Calculated properties

1. (101) surface of α-cristobalite SiO$_2$ with 4.9 Q³ silanols per nm², reaction Zn-O-H* + SiH(NMe2)3 → Zn-O-SiH(NMe2)2* + HNMe2 (next cycle's ligand exchange; following O-H* + ZnMe2 → O-ZnMe* + CH4 and then O-ZnMe* + H2O → O-Zn(OH)* + CH4; the grafted Zn is bonded to one O and one OH of the surface), 1.63 nm² surface cell: rev-vdW-DF2//r2SCAN+rVV10 (remark: r2SCAN+rVV10 missed its lab check on barriers; a higher saddle may lie on the way; other bonds change too; the barrier may be largely the molecule's release from another site; the reference surface relaxed to a lower form) activation barrier (from the adsorbed state) 0.36 eV, overall barrier (largest rise from any state to a later one, desorption included) 0.36 eV
2. (110) surface of silicon with every outermost atom terminated by a single fluorine atom, etch step Cl2(g) → Cl (on a further Si and its neighbour Si) + Cl (on the site's own Si), with the surface's Si-Si parted (the first reaction of Cl2 near the Si-Si chain bond of (*Si)(*SiF)2SiF), 1.25 nm² supercell: r2SCAN+rVV10 (remark: this method missed its lab check on barriers; a higher saddle may lie on the way; another bond may react more easily) activation barrier (from the adsorbed state) 0.68 eV, transition-state energy (relative to the separated reactants) 0.41 eV, reverse barrier 1.58 eV, overall barrier (largest rise from any state to a later one) 0.68 eV